First-principles data

r2SCAN run on diamond cubic silicon (space group Fd3̄m, cubic), Au-Sb pair (Au(Si)–Sb(Si)), N↑ − N↓ equivalent to 2 μB at q = 0 and 1 μB at q = -1 (remark: the spin is unsure; such values missed their lab check) finished: relaxation energy in charge state 0, from the equilibrium geometry of charge state -1 = 0.13 eV, Huang–Rhys factor S for relaxation in charge state 0 from the geometry of charge state -1 = 10, accepting-mode phonon energy ħΩ for charge state 0, along the 0/-1 configuration coordinate = 13 meV, relaxation energy in charge state -1, from the equilibrium geometry of charge state 0 = 0.11 eV, Huang–Rhys factor S for relaxation in charge state -1 from the geometry of charge state 0 = 8.4, accepting-mode phonon energy ħΩ for charge state -1, along the 0/-1 configuration coordinate = 13 meV
HSE06 run on InGaZnO4 (space group P2/m), vacancy of O next to a vacancy of Zn, with its cations ordered, on the O site with 2 Ga + 2 Zn neighbours at a mean 1.99 Å, net spin 0 μB at charge +2 and 1 μB at charge +1, in a metastable form at charge +1 (remark: one charge is never the lowest (negative U); such values missed their lab check) finished: relaxation energy in charge state +2, from the equilibrium geometry of charge state +1 = 1.38 eV, Huang–Rhys factor S for relaxation in charge state +2 from the geometry of charge state +1 = 52, accepting-mode phonon energy ħΩ for charge state +2, along the +2/+1 configuration coordinate = 23 meV, accepting-mode phonon energy ħΩ for charge state +1, along the +2/+1 configuration coordinate = 21 meV, emission FWHM at 0 K for hole capture in charge state +1 = 0.51 eV
r2SCAN run on alpha-gallium nitride, F-vacancy pair (F(N)–V(Ga)), N↑ − N↓ equivalent to 2 μB at q = +1 and 1 μB at q = 0 (remark: the spin is unsure; such values missed their lab check) finished: relaxation energy in charge state +1, from the equilibrium geometry of charge state 0 = 0.37 eV, Huang–Rhys factor S for relaxation in charge state +1 from the geometry of charge state 0 = 9.1, accepting-mode phonon energy ħΩ for charge state +1, along the +1/0 configuration coordinate = 31 meV, relaxation energy in charge state 0, from the equilibrium geometry of charge state +1 = 0.36 eV, Huang–Rhys factor S for relaxation in charge state 0 from the geometry of charge state +1 = 7.9, accepting-mode phonon energy ħΩ for charge state 0, along the +1/0 configuration coordinate = 35 meV
r2SCAN run on monoclinic hafnium oxide, Os incorporated on the Hf sublattice, N↑ − N↓ equivalent to 3 μB at q = +1 and 2 μB at q = 0 (remark: such values missed their lab check) finished: relaxation energy in charge state +1, from the equilibrium geometry of charge state 0 = 0.75 eV, Huang–Rhys factor S for relaxation in charge state +1 from the geometry of charge state 0 = 15, accepting-mode phonon energy ħΩ for charge state +1, along the +1/0 configuration coordinate = 41 meV, relaxation energy in charge state 0, from the equilibrium geometry of charge state +1 = 0.77 eV, Huang–Rhys factor S for relaxation in charge state 0 from the geometry of charge state +1 = 15, accepting-mode phonon energy ħΩ for charge state 0, along the +1/0 configuration coordinate = 41 meV
r2SCAN run on beta-silicon nitride, H-O pair (Hᵢ–Oᵢ), overall spin moment 1 μB when the defect charge is -2, 0 μB when it is -3, metastable arrangement when it is -2 (remark: one charge is never the lowest (negative U); the pair isn't bound at some charges; such values missed their lab check) finished: relaxation energy in charge state -2, from the equilibrium geometry of charge state -3 = 0.97 eV, Huang–Rhys factor S for relaxation in charge state -2 from the geometry of charge state -3 = 15, accepting-mode phonon energy ħΩ for charge state -2, along the -2/-3 configuration coordinate = 56 meV, relaxation energy in charge state -3, from the equilibrium geometry of charge state -2 = 1.64 eV, Huang–Rhys factor S for relaxation in charge state -3 from the geometry of charge state -2 = 21, accepting-mode phonon energy ħΩ for charge state -3, along the -2/-3 configuration coordinate = 75 meV
HISS run on zinc blende SiGe, Tc incorporated on the Si sublattice, chemically ordered alloy, total spin moment of 1 μ_B in the 0 charge state and 0 μ_B in the -1 charge state (remark: such values missed their lab check) finished: relaxation energy in charge state 0, from the equilibrium geometry of charge state -1 = 0.06 eV, Huang–Rhys factor S for relaxation in charge state 0 from the geometry of charge state -1 = 2.2, accepting-mode phonon energy ħΩ for charge state 0, along the 0/-1 configuration coordinate = 27 meV, relaxation energy in charge state -1, from the equilibrium geometry of charge state 0 = 0.06 eV, Huang–Rhys factor S for relaxation in charge state -1 from the geometry of charge state 0 = 2.2, accepting-mode phonon energy ħΩ for charge state -1, along the 0/-1 configuration coordinate = 28 meV
DD-r2SCAN run on sapphire (alumina), C interstitial, overall spin moment 1 μB when the defect charge is +1, 0 μB when it is 0, metastable arrangement when it is 0 (remark: one charge is never the lowest (negative U); such values missed their lab check) finished: relaxation energy in charge state +1, from the equilibrium geometry of charge state 0 = 2.37 eV, relaxation energy in charge state 0, from the equilibrium geometry of charge state +1 = 3.23 eV
HISS run on alpha-quartz silica, Sn-vacancy pair (Sn(Si)–V(O)), N↑ − N↓ equivalent to 1 μB at q = +1 and 0 μB at q = 0 (remark: one charge is never the lowest (negative U); such values missed their lab check) finished: relaxation energy in charge state +1, from the equilibrium geometry of charge state 0 = 2.35 eV, relaxation energy in charge state 0, from the equilibrium geometry of charge state +1 = 2.60 eV
HSE06 run on 4H-SiC (space group P63mc), F on C's site, on the quasi-cubic site of C, net spin 1 μB at charge +2 and 0 μB at charge +1 (remark: one charge is never the lowest (negative U); such values missed their lab check) finished: relaxation energy in charge state +2, from the equilibrium geometry of charge state +1 = 1.06 eV, Huang–Rhys factor S for relaxation in charge state +2 from the geometry of charge state +1 = 38, accepting-mode phonon energy ħΩ for charge state +2, along the +2/+1 configuration coordinate = 26 meV, relaxation energy in charge state +1, from the equilibrium geometry of charge state +2 = 0.72 eV, Huang–Rhys factor S for relaxation in charge state +1 from the geometry of charge state +2 = 20, accepting-mode phonon energy ħΩ for charge state +1, along the +2/+1 configuration coordinate = 33 meV
DD-r2SCAN run on beta-Ga2O3 (space group C2/m), As on O's site, on the O site with 3 Ga neighbours at a mean 1.91 Å, net spin 0 μB at charge +1 and 1 μB at charge 0, in a metastable form at charge +1 (remark: a lower electronic state was found; one charge is never the lowest (negative U); such values missed their lab check) finished: relaxation energy in charge state +1, from the equilibrium geometry of charge state 0 = 1.82 eV
HSE06 run on germanium-I, C-H pair (C(Ge)–Hᵢ), overall spin moment 1 μB when the defect charge is 0, 0 μB when it is -1, metastable arrangement when it is -1 (remark: such values missed their lab check) finished: relaxation energy in charge state 0, from the equilibrium geometry of charge state -1 = 0.28 eV, Huang–Rhys factor S for relaxation in charge state 0 from the geometry of charge state -1 = 22, accepting-mode phonon energy ħΩ for charge state 0, along the 0/-1 configuration coordinate = 13 meV, relaxation energy in charge state -1, from the equilibrium geometry of charge state 0 = 0.21 eV, Huang–Rhys factor S for relaxation in charge state -1 from the geometry of charge state 0 = 16, accepting-mode phonon energy ħΩ for charge state -1, along the 0/-1 configuration coordinate = 13 meV
HISS run on carbon (space group Fd3̄m, cubic), Ge-vacancy pair (Ge(C)–V(C)), N↑ − N↓ equivalent to 1 μB at q = +1 and 2 μB at q = 0 (remark: such values missed their lab check) finished: relaxation energy in charge state +1, from the equilibrium geometry of charge state 0 = 0.07 eV, Huang–Rhys factor S for relaxation in charge state +1 from the geometry of charge state 0 = 1.2, accepting-mode phonon energy ħΩ for charge state +1, along the +1/0 configuration coordinate = 59 meV, relaxation energy in charge state 0, from the equilibrium geometry of charge state +1 = 0.08 eV, Huang–Rhys factor S for relaxation in charge state 0 from the geometry of charge state +1 = 1.2, accepting-mode phonon energy ħΩ for charge state 0, along the +1/0 configuration coordinate = 63 meV
DD-r2SCAN run on wurtzite aluminum nitride (space group P6₃mc, hexagonal), Hg incorporated on the Al sublattice, N↑ − N↓ equivalent to 2 μB at q = +1 and 1 μB at q = 0 (remark: such values missed their lab check) finished: relaxation energy in charge state +1, from the equilibrium geometry of charge state 0 = 0.56 eV, Huang–Rhys factor S for relaxation in charge state +1 from the geometry of charge state 0 = 18, accepting-mode phonon energy ħΩ for charge state +1, along the +1/0 configuration coordinate = 22 meV, relaxation energy in charge state 0, from the equilibrium geometry of charge state +1 = 0.65 eV, Huang–Rhys factor S for relaxation in charge state 0 from the geometry of charge state +1 = 19, accepting-mode phonon energy ħΩ for charge state 0, along the +1/0 configuration coordinate = 26 meV
HISS run on monoclinic ZrO2 (space group P21/c), Re on Zr's site, net spin 2 μB at charge +1 and 3 μB at charge 0 (remark: a lower electronic state was found; such values missed their lab check) finished: relaxation energy in charge state +1, from the equilibrium geometry of charge state 0 = 1.48 eV, Huang–Rhys factor S for relaxation in charge state +1 from the geometry of charge state 0 = 37, accepting-mode phonon energy ħΩ for charge state +1, along the +1/0 configuration coordinate = 35 meV, relaxation energy in charge state 0, from the equilibrium geometry of charge state +1 = 1.82 eV, Huang–Rhys factor S for relaxation in charge state 0 from the geometry of charge state +1 = 63, accepting-mode phonon energy ħΩ for charge state 0, along the +1/0 configuration coordinate = 26 meV
HSE06 run on orthorhombic antimony selenide, C incorporated on the Sb sublattice, Wyckoff position 4c, coordinated by 5 Se at an average distance of 2.84 Å (remark: unreliable, as a larger cell changes the relaxation energy greatly; not checked against measurements) finished: relaxation energy E_rel (hole capture, initial charge -1) = 0.34 eV, average phonon energy ⟨ħω⟩ for hole trapping at a defect of charge -1 = 31 meV